BaNi (P6_3/mmc) by hybrid DFT (HSE06) => ΔEf 0.07 eV atom⁻¹
Ta2MnVPt4 (Cmmm) by hybrid DFT (HSE06) => ΔEf -0.74 eV atom⁻¹
PbSnSSe (R3m) by WC (remark: doubtful: it includes the strain energy of another functional's geometry) => ΔEf -0.50 eV atom⁻¹
La3YC8 (Immm) by MACE-MPA-0 (machine-learned potential) => ΔEf -0.24 eV atom⁻¹
CdMg3S2Te2 (Pm) by DFT (r2SCAN) => ΔEf -1.12 eV atom⁻¹
Mg4CuZn (I422) by N12 => ΔEf -0.04 eV atom⁻¹
CaMgIn (I4/mmm) by WC (remark: doubtful: it includes the strain energy of another functional's geometry) => ΔEf -0.32 eV atom⁻¹
LaCuC2 (Amm2) by DFT (r2SCAN) => ΔEf -0.12 eV atom⁻¹
Ca2VO3 (C2/m) by DFT (PBEsol) => ΔEf -2.58 eV atom⁻¹
CaLaPdGa (F-43m) by RPA@r2SCAN => ΔEf -0.56 eV atom⁻¹
NbAsP (P4/nmm) by DFT (r2SCAN) => ΔEf -0.58 eV atom⁻¹
ScNbMoGa (P4mm) by r2SCAN-L => ΔEf -0.27 eV atom⁻¹